orthorhombic Pd₉Se in Cmmm by PBE -> density 10.76 g/cm³, energy above competing phases 15 meV/atom, cohesive energy 3.67 eV/atom, states at Fermi level 1.30 per eV per atom
tetragonal CoMn₂S₂Br₂ in P4̄m2 by r2SCAN+rVV10 -> largest atomic moment 4.14 μB, magnetisation 0.00 T, lead of parallel spins over the best other order -170.8 meV per magnetic atom